{"formula": "TaNb2Os4Ir", "sg": "Pmmm", "xc": "r2SCAN meta-GGA", "density [g/cc]": 17.70, "cohesive energy [eV per atom]": 7.83, "density of states at the Fermi level [per eV per atom]": 0.66}